PBEsol predicts that a neutral interstitial nitrogen atom (N$_{i}$) in FeZrBa$_2$O$_6$ (I4/mmm) (30-atom host supercell) (remark: doubtful: the cell isn't fully relaxed) has a N(E) within ~0.4 eV of E$_F$ of 0.330 states/eV per atom, an electron spin polarization in an energy window around E$_F$ of -55.06 %, a net spin magnetization integrated over the cell of 8.181 μ_B and a highest spin moment of any atom of 3.450 μ_B.

r2SCAN predicts that MgZnTe2 (Pmn21) has a modulus of rigidity (Hill average) of 18.31 GPa, an E$_{VRH}$ of 48.09 GPa, a Poisson's ratio (Voigt–Reuss–Hill average) of 0.314, a polycrystalline longitudinal sound velocity of 3.818 km/s, a transverse wave speed c$_T$ in a polycrystalline solid of 1.990 km/s and a Θ$_D$ (elastic) of 211.1 K.

HSEsol gives WYN$_3$ (Ama2) a computed lowest direct bandgap of 2.683 eV.

HSE06 gives V substituting for Mo in MoNiP (Pnma) (1 in 8) (remark: doubtful) an energy of substitution of -1.26 eV.

r2SCAN+rVV10 gives ordered ZnSi$_{0.5}$Ge$_{0.5}$P$_{1.5}$Sb$_{0.5}$ (P1) an average volume per atom of 21.1 Å^3/atom.

HSE06 gives substitutional sulfur on the arsenic site (S$_{As}$) in CaSr$_2$NAs (Imma) (sublattice concentration 1/6) a computed widest gap in the density of states around E$_F$ of 0.994 eV and a computed gap between the highest occupied and lowest unoccupied levels of 0.000 eV.

HISS predicts that ordered Hg$_{0.5}$Zn$_{0.5}$Se(010) surface (Cm) (8.3 Å thin film) (remark: doubtful: it includes the strain energy of another functional's geometry) has a surface energy of 0.27 J m⁻².

SevenNet-l3i5 (machine-learned potential) predicts that Ni$_7$Nb$_2$ (C2/m) has an enthalpy of formation of -0.26 eV per atom.

PBEsol gives substitutional vanadium on the cadmium site in stannite-type CdCu$_2$SiTe$_4$ (sublattice concentration 1/4) a net spin magnetization integrated over the cell of 3 μ_B and a highest spin moment of any atom of 2.502 μ_B.

r2SCAN gives substitutional lithium on the gallium site (Li$_{Ga}$) in GaRhSr$_2$ (R3m) (sublattice concentration 1/7) an a of 4.321 angstrom, a cell parameter along the c axis of 24.49 angstrom, a ⟨d⟩ from the doped site to its 3 NNs of 2.619 angstrom and a volumetric strain based on volume per atom of -0.105 %.

HSE06 gives MgKSbCl$_6$ (P312) an average volume per atom of 30.4 Å^3/atom.

r2SCAN gives a neutral vacancy on the silicon sublattice (V$_{Si}$) (site 4 of 7) in ordered Sn$_{0.5}$Si$_{3.5}$C (Cm) (30-atom host supercell) (remark: doubtful: a missing or small moment may come from starting with too little spin, or none) a N(E) within ~0.4 eV of E$_F$ of 0.192 states/eV per atom.

r2SCAN+D3(BJ)-ATM predicts that substitutional cadmium on the antimony site (Cd$_{Sb}$) in a sheet of Cu$_2$Sb$_2$S$_5$ (sublattice concentration 1/8) (remark: doubtful: the cells may differ in a second way, such as a distortion that only some of them made, so their differences needn't come from the stated change) has an energy of substitution of 0.13 eV.

LDA predicts that GaRh$_2$Mn(110) surface (Fm$\bar{3}$m) (10.6 Å thin film) (remark: doubtful: it includes the strain energy of another functional's geometry) has a surface energy of 2.47 J m⁻².

LDA gives VGeSb(100) surface (P4/nmm) (5.4 Å thin film) (remark: doubtful: the run may have ended in a false, metastable or unconverged electronic or spin state) an E$_{vac}$ − E$_F$ of 4.71 eV.

r2SCAN-L predicts that PtSTe (Pm) has a N(E) within ~0.4 eV of E$_F$ of 0.314 states/eV per atom.

rVV10 predicts that a neutral vacancy on the hafnium sublattice (V$_{Hf}$) (site 4 of 4) in SnHf$_4$S$_7$Se$_3$ (P3m1) (45-atom host supercell) has a computed gap between the highest occupied and lowest unoccupied levels of 0.000 eV.

Experimentally, undoped Gd2SiO5 (monoclinic, P21/c) has a band gap of 5.95 eV (single crystal). HSE06 gives substitutional arsenic on the silicon site (As$_{Si}$) in monoclinic Gd$_2$SiO$_5$ (sublattice concentration 1/4) a computed widest gap in the density of states around E$_F$ of 2.426 eV, a computed gap between the highest occupied and lowest unoccupied levels of 2.118 eV, a net spin magnetization integrated over the cell of 57 μ_B and a highest spin moment of any atom of 6.955 μ_B.

SG4 predicts that substitutional tantalum on the niobium site (Ta$_{Nb}$) in Cu$_2$NbZr$_3$ (P4/mmm) (sublattice concentration 1/4) has a N(E) within ~0.4 eV of E$_F$ of 1.137 states/eV per atom.

OFR2 gives Heusler SnPd$_2$Hf(110) surface (11.5 Å thin film) an E$_{vac}$ − E$_F$ of 4.28 eV.

PBEsol gives B2 RuHf(110) surface (13.6 Å thin film) a N(E) within ~0.2 eV of E$_F$ of 0.537 states/eV per atom.

PBEsol predicts that NiPdTe(010) surface (Pnma) (7.5 Å thin film) has a N(E) within ~0.2 eV of E$_F$ of 0.740 states/eV per atom.

MACE-MPA-0 (machine-learned potential) predicts that substitutional arsenic on the oxygen site (As$_{O}$) in AlZnNO (Pmc2$_1$) (sublattice concentration 1/8) has an energy of substitution of 6.50 eV.

PBEsol gives Zn$_2$Ag$_3$Mg$_3$(010) surface (Immm) (11.2 Å thin film) (remark: doubtful) a N(E) within ~0.2 eV of E$_F$ of 0.269 states/eV per atom.